Calculated properties

With harmonic transition-state theory on RPBE//rev-vdW-DF2, we obtain for the reaction SiIOCH(CH3)2* → SiOCH(CH3)2* + I* on Si/Ti-terminated C54-TiSi2(131) (axes a < b < c) a log10(kf/s⁻¹) at 200 °C of 12.3, a log10(kf/s⁻¹) at 300 °C of 12.3, a log10(kf/s⁻¹) at 400 °C of 12.3 and a log10 of the reverse rate coefficient in s⁻¹ per surface site at 300 °C, for unit coverages of the reacting species of 8.5.
With harmonic transition-state theory on optB88-vdW//rev-vdW-DF2, we obtain for H atom transfer from adsorbed AlH(CH3)Cl to the Al-terminated NiAl(100) surface, leaving Al(CH3)Cl* (remark: the same calculation in rev-vdW-DF2 missed its lab check on barriers) a log10(kf/s⁻¹) at 200 °C of 9.5, a log10(kf/s⁻¹) at 300 °C of 10.1, a log10(kf/s⁻¹) at 400 °C of 10.6, a log10 of the reverse rate coefficient in s⁻¹ per surface site at 300 °C, for unit coverages of the reacting species of 9.5 and a log10 of the reactive sticking probability at 300 °C of 0.0.